Formula & Case & Functional & Remark & C 1s core-electron binding energy (CEBE) from the adsorbate-free substrate's vacuum level on a scale anchored to one measured line [eV] \\
\hline
low-cristobalite SiO$_{2}$ (101) facet terminated by single silanols at 4.9/nm² & C atom (in a molecule with no bond to the surface; bonded to H and 2 N) of intact adsorbed imidazole, coverage = 0.61/nm2 & PBEsol ΔSCF on r2SCAN+rVV10 geometries & its lab check passed, but had no case like this & 291.81 \\